Relaxed structures from a DFT study of the aqueous oxidation of the Al-N bond of AlCl2(H2O)-NH2 (a cluster model of AlN) by H2O2; 3 further explicit waters, multistep oxidation

They can include metastable forms and fragments. Learned potentials proposed many of the starting structures.

The reactants' complex (1 Al, 2 Cl, 12 H, 1 N and 6 O atoms, singlet), relaxed in B3LYP-D4 in a continuum of water:
22
pbc="F F F"
O -1.138 0.534 -1.233
Al 0.544 0.029 -0.918
Cl 1.728 -1.343 -2.203
Cl 1.672 0.877 0.85
N 1.134 1.621 -2.021
O -1.309 2.044 1.578
O -1.7 2.596 0.305
O -1.915 -0.67 1.88
O -0.091 -1.463 0.127
O 1.657 -3.101 1.304
H -1.826 -0.107 -1.007
H 2.15 1.735 -2.067
H 0.757 2.499 -1.65
H 0.803 1.55 -2.988
H -0.333 1.954 1.504
H -1.546 1.823 -0.329
H -1.827 0.306 1.782
H -2.819 -0.875 1.595
H 0.569 -2.078 0.556
H -0.783 -1.229 0.814
H 2.556 -2.739 1.261
H 1.717 -3.962 0.859

The products' complex (1 Al, 2 Cl, 12 H, 1 N and 6 O atoms, singlet), relaxed in B3LYP-D4 in a continuum of water:
22
pbc="F F F"
O 1.969 -0.137 0.487
Al 1.728 1.562 0.835
Cl 2.89 2.822 -0.513
Cl 2.315 2.037 2.882
N 0.489 -1.674 -1.176
O 0.351 -1.02 -2.41
O -2.021 -1.87 -0.031
O -1.012 1.103 -1.779
O 0.003 1.834 0.61
O -1.652 0.056 1.851
H 2.858 -0.504 0.585
H -0.458 -1.853 -0.74
H 0.953 -2.572 -1.358
H 1.089 -1.096 -0.51
H -0.185 -0.183 -2.203
H -1.923 -1.207 0.702
H -1.938 0.861 -1.622
H -0.661 1.391 -0.893
H -0.338 2.719 0.808
H -1.028 0.704 1.434
H -2.241 -2.706 0.406
H -1.186 -0.27 2.636

An intermediate (1 Al, 2 Cl, 12 H, 1 N and 6 O atoms, singlet), relaxed in B3LYP-D4 in a continuum of water:
22
pbc="F F F"
O 1.31 0.638 1.059
Al 0.95 -0.145 -0.681
Cl 2.822 -1.482 -0.385
Cl 2.098 1.574 -1.783
N 0.586 -1.045 -2.444
O -0.61 2.216 -0.548
O -0.677 0.789 -0.802
O -2.277 -0.254 0.986
O -0.112 -1.61 0.174
O -0.611 0.851 2.825
H 2.081 0.273 1.521
H 0.568 0.737 1.742
H 1.401 -1.026 -3.062
H 0.321 -2.028 -2.338
H 0.205 2.469 -1.036
H -0.177 -0.586 -2.951
H -1.866 0.266 0.235
H -3.212 -0.392 0.774
H 0.364 -2.186 0.793
H -0.966 -1.342 0.602
H -0.823 1.78 3.008
H -1.378 0.505 2.311

The reactants' complex (1 Al, 2 Cl, 12 H, 1 N and 6 O atoms, singlet), relaxed in B3LYP-D4 in a continuum of water:
22
pbc="F F F"
O 0.564 -0.118 1.631
Al 1.084 -0.652 -0.196
Cl 3.303 -0.038 0.171
Cl 1.336 -2.819 0.727
N 1.602 -1.427 -1.988
O -1.788 1.867 -1.101
O -2.449 0.87 -0.291
O -1.44 1.637 2.101
O 0.61 0.977 -0.857
O -0.793 -1.206 -0.573
H -0.171 0.532 1.787
H 0.447 -0.849 2.26
H 1.847 -0.69 -2.656
H 2.41 -2.05 -1.925
H -0.809 1.568 -1.044
H 0.845 -1.97 -2.416
H -2.245 1.172 0.633
H -1.156 2.565 2.122
H 1.292 1.655 -0.77
H -1.496 -0.508 -0.448
H -1.906 1.49 2.94
H -1.086 -2.004 -0.105

A reactant or product on its own (1 Al, 2 Cl, 4 H, 1 N and 2 O atoms, singlet), relaxed in B3LYP-D4 in a continuum of water:
10
pbc="F F F"
N -0.503 1.555 0.409
O -0.328 0.228 0.754
Al 0.189 -1.04 -0.424
O 0.613 -2.446 0.483
Cl 1.79 -0.125 -1.573
Cl -1.473 -1.514 -1.726
H -0.714 2.097 1.262
H -1.29 1.685 -0.25
H 0.347 1.962 -0.02
H 1.37 -2.401 1.084
